Computed values

1. Au2GeBi2 (P-1): DFT-r2SCAN density of electronic states g(E) within roughly 0.2 eV on either side of the Fermi level 0.420 states/eV per atom
2. VNICl$_{3}$ (P$\bar{1}$), 2D slab, number of layers: 2: r²SCAN+D3(BJ) energy of cleavage 0.20 J/m²